DFT results

ZrSnPtS6 (space group P3m1, no. 156) (+1.5% shear strain between [11-20] and [1-100]) was studied in rev-vdW-DF2, where its strain energy per atom equals 0.857 meV/atom and its shear stress τ equals 0.855 GPa.

NaGaAs (space group C2/m) (-1% biaxial strain in the (001) plane) was studied in PET-OMat-S (machine-learned potential), where its strain energy per atom equals 0.928 meV/atom and its mean biaxial stress (tension positive) equals -0.614 GPa.

AsSeCl (space group P3m1) (+1.5% biaxial strain in the (0001) plane) was studied in vdW-DF-C09, where its strain energy per atom equals 3.275 meV/atom and its mean biaxial stress (tension positive) equals 1.484 GPa.

Within r2SCAN, AlGaSb2O8 (space group P2, no. 3) (+0.5% biaxial strain in the (001) plane) is found to have a strain energy per atom of 0.625 meV/atom and a mean biaxial stress (tension positive) of 1.932 GPa.

8H-SiC (space group P63mc) (+1% biaxial strain in the (0001) plane) was studied in PET-OMat-S (machine-learned potential), where its strain energy per atom equals 3.632 meV/atom and its mean biaxial stress (tension positive) equals 5.430 GPa.

Within N12, BaSrAg2P2 (space group P-3m1, no. 164) (-1.2% biaxial strain in the (0001) plane) is found to have a strain energy per atom of 3.303 meV/atom and a mean biaxial stress (tension positive) of -2.026 GPa.

Co3CuAl2 (space group P4mm, no. 99) (+3% biaxial strain in the (001) plane) was studied in MACE-MPA-0 (machine-learned potential), where its strain energy per atom equals 7.413 meV/atom and its mean biaxial stress (tension positive) equals 3.388 GPa.

Within PBEsol, InGaZnO4 (space group R3m, no. 160) (-0.5% biaxial strain in the (10-10) plane) is found to have a strain energy per atom of 0.601 meV/atom and a mean biaxial stress (tension positive) of -1.194 GPa.

Within GFN1-xTB (tight binding), InP (+0.8% uniaxial strain along [110]) is found to have a strain energy per atom of 0.364 meV/atom and a uniaxial normal stress (compression negative) of 0.565 GPa.

MgCdZn2TeSe3 (space group Cm, no. 8) (+1.5% shear strain between [010] and [001]) was studied in PBEsol, where its strain energy per atom equals 0.383 meV/atom and its shear stress τ equals 0.314 GPa.

Ba3In2O6 (space group I4/mmm, no. 139) (+2% biaxial strain in the (110) plane, other dimensions held) was studied in MACE-MPA-0 (machine-learned potential), where its strain energy per atom equals 8.524 meV/atom and its mean biaxial stress (tension positive) equals 3.589 GPa.

monoclinic WO3 (space group P21/c) (-1% uniaxial strain along [100]) was studied in r2SCAN (remark: doubtful: the cell's symmetry or starting geometry may have kept it from a lower structure), where its strain energy per atom equals -0.313 meV/atom.

LaPdCuZn (space group R3m) (-2.4% biaxial strain in the (11-20) plane) was studied in optB88-vdW (remark: doubtful), where its strain energy per atom equals 8.591 meV/atom.

Within PBEsol, LaScTa2O8 (space group C2) (-3% biaxial strain in the (100) plane) is found to have a strain energy per atom of 22.51 meV/atom and a mean biaxial stress (tension positive) of -10.29 GPa.

Within MACE-MPA-0+D3(BJ) (machine-learned potential), SrPbTeO6 (space group P312, no. 149) (+4.5% shear strain between [0001] and [11-20]) is found to have a strain energy per atom of 3.101 meV/atom and a shear stress τ of 1.374 GPa.

Ga4Te3Se (space group P3m1, no. 156) (+2.25% shear strain between [0001] and [11-20]) was studied in rVV10, where its strain energy per atom equals 0.371 meV/atom and its shear stress τ equals 0.175 GPa.

KRbIn2As2O (space group Cm, no. 8) (+0.75% shear strain between [010] and [100]) was studied in r2SCAN, where its strain energy per atom equals 0.094 meV/atom and its shear stress τ equals 0.150 GPa.

Within r2SCAN, alpha-WSnO4 (+2.25% biaxial strain in the (100) plane) is found to have a strain energy per atom of 7.755 meV/atom and a mean biaxial stress (tension positive) of 3.917 GPa.

Mg2Cu3S4Te (space group R3m) (+3% uniaxial strain along [0001], other dimensions held) was studied in PET-OMat-S (machine-learned potential), where its strain energy per atom equals 5.574 meV/atom and its uniaxial normal stress (compression negative) equals 2.660 GPa.

Within GFN1-xTB (tight binding), AlAs (+1.5% biaxial strain in the (001) plane, other dimensions held) is found to have a strain energy per atom of 4.174 meV/atom and a mean biaxial stress (tension positive) of 1.990 GPa.

Rb2Cu2HfS4 (space group C222, no. 21) (+3% uniaxial strain along [001]) was studied in r2SCAN, where its strain energy per atom equals 4.468 meV/atom and its uniaxial normal stress (compression negative) equals 1.941 GPa.

InAl2N3 (space group P-3m1, no. 164) (+1.6% uniaxial strain along [11-20], other dimensions held) was studied in r2SCAN, where its strain energy per atom equals 3.447 meV/atom and its uniaxial normal stress (compression negative) equals 7.345 GPa.

Within Stillinger-Weber (force field), Cd4SSeTe2 (space group R3m, no. 160) (-1% biaxial strain in the (0001) plane) is found to have a strain energy per atom of 1.731 meV/atom and a mean biaxial stress (tension positive) of -0.932 GPa.

Within PET-OMAD-S (machine-learned potential), Sc2S2Te (space group Immm, no. 71) (+4.5% biaxial strain in the (100) plane, other dimensions held) is found to have a strain energy per atom of 34.98 meV/atom and a mean biaxial stress (tension positive) of 4.607 GPa.

Within PBEsol, YScAl2N4 (space group P2/m, no. 10) (+2.4% biaxial strain in the (001) plane) is found to have a strain energy per atom of 17.97 meV/atom and a mean biaxial stress (tension positive) of 11.12 GPa.

Within BLYP, 3R β-CuCNS (space group R3m) (+1% uniaxial strain along [11-20]) is found to have a strain energy per atom of 0.199 meV/atom and a uniaxial normal stress (compression negative) of 0.320 GPa.

Within r2SCAN, Hg2Zn4TeSSe4 (space group C2) (+1.2% shear strain between [100] and [010]) is found to have a strain energy per atom of 0.351 meV/atom and a shear stress τ of 0.374 GPa.

MgAl2O4 spinel (-2.4% biaxial strain in the (111) plane) was studied in rigid-ion Morse (force field), where its strain energy per atom equals 14.48 meV/atom and its mean biaxial stress (tension positive) equals -10.60 GPa.

Within SevenNet-0+D3(BJ) (machine-learned potential), In2AlN3 (space group P3m1, no. 156) (-1% uniaxial strain along [0001]) is found to have a strain energy per atom of 1.140 meV/atom and a uniaxial normal stress (compression negative) of -2.617 GPa.

Within r2SCAN, InSbF6 (space group C2/m, no. 12) (+1.5% shear strain between [100] and [010]) (remark: doubtful: the cells may differ in a second way, such as a distortion that only some of them made, so their differences needn't come from the stated change) is found to have a strain energy per atom of -0.450 meV/atom.

Within MACE-MPA-0+D3(BJ) (machine-learned potential), Mo2SSe2Te (space group R3m, no. 160) (-2.4% biaxial strain in the (0001) plane) is found to have a strain energy per atom of 14.27 meV/atom and a mean biaxial stress (tension positive) of -4.942 GPa.

Within r2SCAN, Ag2Cu2TiTe4 (space group I-42m, no. 121) (+1.5% biaxial strain in the (001) plane, other dimensions held) is found to have a strain energy per atom of 3.581 meV/atom and a mean biaxial stress (tension positive) of 1.385 GPa.